{"formula": "Al diffusion along the Σ3(111)[1-10] symmetric tilt GB in fcc Rh", "xc": "RPBE", "remark": "the same calculation in r2SCAN missed its lab check", "activation energy including any defect formation (along [1-10]) [eV]": 3.02, "activation energy including any defect formation (along [11-2]) [eV]": 3.02, "activation energy in the easiest direction minus the bulk's [eV]": -0.18, "activation energy in the easiest direction minus the bulk's, plus the segregation energy [eV]": -0.25}